At the rev-vdW-DF2 level, the reaction SiH2Cl2* → SiH2Cl* + Cl* on Si-terminated C54-TiSi2(111) precovered with 10.3 Cl per nm² (cell cross-section 1.36 nm^2) (remark: not checked against measurements; the surface itself rearranges; the layer rearranges into a lower form than its reference; an adsorbed state may be short-lived; the layer has a lower arrangement that the search missed; may include a further rebuilding of the surface) shows a ΔrE for separately adsorbed species of 0.16 eV.